DFT-LDA run on 3-layer stack of α-In2Se3-type Ga2Se3 (fourfold side up) in AcBbA BaCcB CbAaC stacking, stacking sequence read from the bottom up, capital letters denote anions (remark: not checked against measurements) finished: lattice constant (fixed at the lone layer's) = 3.736 Å
r2SCAN+rVV10 run on bilayer of GaSe-type GaInSe2 (Se-Ga-In-Se from the bottom) on ZrSe2 sliding from AbC AccA to AbC BaaB stacking, stacking sequence read from the bottom up, capital letters denote anions, lattice-matched by strain (remark: not checked against measurements) finished: lattice constant = 3.832 Å, biaxial strain of the ZrSe2 layer = 1.07 %, biaxial strain of the GaSe-type GaInSe2 (Se-Ga-In-Se from the bottom) layer = -1.04 %, magnitude of the electrostatic potential step across a lone GaSe-type GaInSe2 layer on this lattice = 0.293 V, change in the electrostatic potential step (vacuum above minus below) = -79.2 mV, switchable 2D polarization (half the magnitude of the change in the vertical dipole per area) = 0.351 pC/m
r2SCAN meta-GGA run on α-In2Se3-type monolayer Ga2Se2Te (Se-Ga-Te-Ga-Se, bottom to top), polar start, lower cation fourfold and upper cation sixfold coordinated, relaxed (remark: not checked against measurements; the polar form is unstable; another form is lower than the polar one) finished: lattice constant = 3.879 Å